{"formula": "diamond cubic Si", "sg": "Fd-3m", "case": "Si–Bi defect pair (Si_i–Bi_Si), charge 0, spin 1/2, about Cs symmetry, nucleus: Bi with 5 Si at 2.53 to 3.06 Å, part of the defect and with the most spin", "xc": "DD-PBE0 on HSE06 geometries", "remark": "the isotropic part lacks core polarization", "²⁰⁹Bi isotropic hyperfine parameter a [MHz]": -595, "b for ²⁰⁹Bi (A∥ = a + 2b) [MHz]": 402}
{"formula": "Ag interstitial in a-Zr2Al2O7", "case": "charge +2 e, most stable site in each amorphous cell, cell-averaged", "xc": "r2SCAN", "remark": "this method missed its lab check; a learned potential made the glass", "minimum interatomic distance to Ag [Å]": 2.08}
{"formula": "reaction C2H2* → 2 CH* on Al-terminated θ-CuAl2(001) precovered with 5.5 N per nm²", "case": "1.46 nm² surface supercell", "xc": "r²SCAN+rVV10//rev-vdW-DF2", "remark": "the same calculation in rev-vdW-DF2 missed its lab check on clean surfaces' barriers; the barrier may be too high, as the path starts above the reactants' lowest state; the surface itself rearranges; the layer rearranges into a higher form than its reference, and a lower one may exist; any barrier to entering the layer is left out", "energy of the activated complex relative to the reactant in the gas phase [eV]": -1.38}
{"formula": "protonolysis reaction TiBr2Cl2(g) + HCl(g) → TiBrCl3(g) + HBr(g)", "xc": "ωB97X-D3(BJ)", "distance between the newly bonded Ti and Cl atoms in the first product [Å]": 2.15, "Mayer bond order of the new Ti-Cl bond in the first product": 1.21, "first product's Hirshfeld charge on titanium [e]": 0.39, "r(H–Br) for the bond formed in the second product [Å]": 1.42, "Mayer bond order of the new H-Br bond in the second product": 0.99}
{"formula": "Ni(tmeda)Cl2* + AlH3* -> Ni(tmeda)Cl* + AlH3Cl* on the Al-terminated (10-11) surface of Ni2Al3", "case": "tmeda: tetramethylethylenediamine", "xc": "RPBE//rev-vdW-DF2", "remark": "an earlier saddle may be higher", "reaction barrier referenced to the separately adsorbed reactants [eV]": 0.59}
{"formula": "amorphous InGaZnO4", "case": "Ga atom (bonded to 3 O and 1 H; to 4 O without the defect; 1.44 Å from the defect) at an O vacancy with one H 2.4 Å away (charge -1; as H on metal; the missing O was bonded to 3 In and 1 Ga; the metals nearest to the vacant site are Ga at 1.4 Å, In at 1.9 Å, In at 2.1 Å, In at 2.5 Å and Ga at 3.4 Å)", "xc": "HSE06 on r²SCAN geometries", "remark": "such values missed their lab check; a learned potential made the glass; it may ionize in a larger cell; metals trap two of the electrons, and in HSE06 such forms are almost never as stable as charge +1", "⁷¹Ga C_Q [MHz]": 8.3}
{"formula": "zinc blende AlN with As on 2.08% of the anion sites", "case": "stress-free, Al48N47As cell", "xc": "HSE06 on r²SCAN+rVV10 geometries", "remark": "not checked against measurements", "VBM relative to wurtzite, aligned at the anions [eV]": -0.18, "conduction-band offset relative to the wurtzite phase, aligned at the anions [eV]": -1.36}
{"formula": "Y on Hf's site near the interface of amorphous HfO2 on amorphous InGaZn4O7", "case": "0.7 Å into the amorphous HfO2 from interface 1, at a site bonded to 5 O", "xc": "TASK", "remark": "one site in one model; a metastable level in HSE06; the same calculation in HSE06 missed its lab check", "(0/-1) charge transition level above the a-InGaZn4O7 VBM [eV]": 0.64}
{"formula": "cluster of 2 Au atoms on the bare RuAl(110) surface", "case": "lowest-energy isomer identified, without surface reaction", "xc": "RPBE", "remark": "the same calculation in r2SCAN+rVV10 missed its lab check", "energy gain per atom on clustering of isolated adatoms (positive if clustering is favorable) [eV]": 0.03, "dissociation energy for loss of one atom as an isolated adatom [eV]": 0.06, "formation energy per atom relative to the bulk metal [eV]": -0.26, "E_bind per atom, free-atom reference (positive = stable) [eV]": 2.71}
{"formula": "the reactant complex of the gas-phase protolysis WOCl4 + CH3CH2OH → WO(CH3CH2O)Cl3 + HCl", "case": "singlet", "xc": "PW6B95-D3(BJ)//ωB97X-D3(BJ)", "remark": "not checked against measurements", "enthalpy at 298 K with respect to the infinitely separated reactants [kJ/mol]": -73.1}
{"formula": "pristine Rh(111)", "case": "ordered monolayer of the alkyne C20H38 (R-C≡CH → RCC* + ½ H2, R = octadecyl), packing density 4.02 molecules/nm², 1 per supercell", "xc": "optB88-vdW on rev-vdW-DF2 geometries", "remark": "this kind of calculation missed its lab check; such changes were mostly too negative; noisy by about 0.05 eV", "ΔΦ [eV]": -1.46}
{"formula": "HfSiO4", "sg": "I41/amd", "case": "Co on Hf's site, net spin 3 μB at charge -2 and 2 μB at charge -3", "xc": "DD-r²SCAN", "remark": "such values missed their lab check", "vertical absorption energy for exciting an electron from the defect at charge -3 to the conduction band [eV]": 1.53, "vertical emission energy for recombination of a valence band hole with the defect in charge state -3 [eV]": 7.05}